| Crystal | Case | Functional | Remark | Result |
|---|---|---|---|---|
| amorphous In-Zn oxide (In:Zn = 1:1) | O atom (neighbours Zn at 2.04 Å (which has 4 O), Zn at 2.07 Å (4 O), In at 2.15 Å (5 O), In at 2.21 Å (6 O); 2.74 Å from the defect) at an O vacancy (charge 0; the missing O was bonded to 2 In and 2 Zn; nearest metals Zn at 1.6 Å, In at 2.0 Å, Zn at 2.1 Å, In at 2.3 Å and Zn at 3.4 Å), 1 eV broadening, energy scale calibrated to ZnO's measured peak | LAK with a full core hole on r2SCAN geometries | such values missed their lab check; a learned potential made the glass; it may ionize in a larger cell | onset energy of the oxygen K-edge NEXAFS spectrum at the 0.25 Mb level 531.29 eV; intensity-weighted mean energy of the O K-edge absorption (528–548 eV) 538.21 eV; energy of the 1st of 2 peaks in the oxygen K-edge X-ray absorption spectrum 533.2 eV; O K-edge photoabsorption peak location (no. 2 of 2) 537.2 eV |
| amorphous indium gallium zinc oxide with an atomic ratio of In:Ga:Zn = 10:1:1 | O atom (neighbours In at 2.17 Å (which has 6 O), In at 2.23 Å (5 O), In at 2.23 Å (5 O), In at 2.27 Å (6 O)), pristine structure from quench run 4, 1 eV line broadening, absolute energy scale set by the measured peak of ZnO | r2SCAN with half a core hole | such values missed their lab check; a learned potential made the glass | onset energy of the oxygen K-edge NEXAFS spectrum at the 0.25 Mb level 530.80 eV; intensity-weighted mean energy of the O K-edge absorption (528–548 eV) 538.37 eV; energy of the 1st of 2 peaks in the oxygen K-edge X-ray absorption spectrum 532.8 eV; O K-edge photoabsorption peak location (no. 2 of 2) 539.2 eV |
| InGaZnO4 (amorphous, low density, 5.24 g/cm³) | O atom (neighbours Ga at 1.88 Å (which has 4 O), Ga at 1.92 Å (5 O), In at 2.11 Å (4 O); 3.41 Å from the defect) at an O vacancy (charge 0; the missing O was bonded to 2 In and 2 Zn; nearest metals In at 1.8 Å, In at 2.2 Å, Zn at 2.5 Å and Zn at 2.6 Å), broadening = 1 eV, energy calibrated to expt. ZnO peak | LAK with a full core hole on r2SCAN geometries | such values missed their lab check; a learned potential made the glass | onset energy of the oxygen K-edge NEXAFS spectrum at the 0.25 Mb level 531.30 eV; intensity-weighted mean energy of the O K-edge absorption (528–548 eV) 538.75 eV; energy of the 1st of 5 peaks in the oxygen K-edge X-ray absorption spectrum 532.1 eV; O K-edge photoabsorption peak location (no. 2 of 5) 535.4 eV; O K-edge absorption peak energy (3rd of 5 peaks) 537.4 eV; O K-edge XANES peak energy (peak 4 of 5) 539.9 eV |
| amorphous indium gallium zinc oxide with an atomic ratio of In:Ga:Zn = 5:1:3 | O atom (neighbours Zn at 2.08 Å (which has 4 O), In at 2.14 Å (5 O), In at 2.15 Å (5 O), In at 2.28 Å (6 O); 2.69 Å from the defect) at an O vacancy (charge 0; the missing O was bonded to 2 In and 2 Zn; nearest metals In at 1.4 Å, Zn at 1.8 Å, Zn at 2.6 Å, In at 2.6 Å and Zn at 3.1 Å), broadening = 1 eV, energy calibrated to expt. ZnO peak | r2SCAN with half a core hole | such values missed their lab check; a learned potential made the glass | onset energy of the oxygen K-edge NEXAFS spectrum at the 0.25 Mb level 531.32 eV; intensity-weighted mean energy of the O K-edge absorption (528–548 eV) 538.21 eV; energy of the 1st of 4 peaks in the oxygen K-edge X-ray absorption spectrum 533.3 eV; O K-edge photoabsorption peak location (no. 2 of 4) 535.6 eV; O K-edge absorption peak energy (3rd of 4 peaks) 540.5 eV; O K-edge XANES peak energy (peak 4 of 4) 545.9 eV |